Calculated properties

| crystal | symmetry | system | functional | remark | average electron effective mass [m_e] |
|---|---|---|---|---|---|
| MgAgScSe3 | Cm | - | DFT-r2SCAN | - | 1.48 |
| PtZnPb2O6 | R3 | - | mTASK | - | 0.92 |
| chalcopyrite CuAlSe2 | I-42d | +1.5% biaxial strain in the (100) plane | DFT (LDA) | - | 0.12 |
| Cs2MnF2Br4 | I4/mmm | - | DFT-r2SCAN | - | 0.86 |
| chalcopyrite CdSiP2 | - | -2.4% strain applied along the [110] axis | DFT-PBEsol | - | 0.33 |
| La3Y2LuO9 | P3m1 | (10-10) in-plane biaxial strain of -0.75% | SG4 | doubtful | 2.01 |
| HfSnO4 | Pm | - | DFT-HSE06 | doubtful: the cells may differ in a second way, such as a distortion that only some of them made, so their differences needn't come from the stated change | 0.33 |
| demicheleite-(Br) (BiSBr) | Pnma | (010) in-plane biaxial strain of +3.6%, no out-of-plane cell relaxation | DFT (LDA) | - | 0.38 |
| CaAt2 | P-3m1 | (0001) in-plane biaxial strain of +3% | MS1 | - | 0.23 |
| MgAl2GeO6 | P-3m1 | -2.4% biaxial strain in the (0001) plane, other dimensions held | rev-vdW-DF2 | doubtful: the gap is so narrow that the bands may be inverted | 0.43 |
| CdZnSi2O6 | P3m1 | - | mBJ | - | 0.38 |
| MgCdHg4S6 | Cm | - | DFT-PBEsol | - | 0.05 |
| C14H14N4O4 | P-1 | (001) in-plane biaxial strain of -1.5% | rVV10 | doubtful | 4.47 |
| La2Se2HF | P-6m2 | - | TASK | - | 0.51 |
| Sr2Ca2Sb2Se | I4/mmm | using the Ba2Ca2Sb2Se cell parameters | WC | - | 0.10 |
| Mg3Y2LuN3O3 | C2/m | on the lattice of Mg3LuSc2N3O3 | AM05 | - | 0.12 |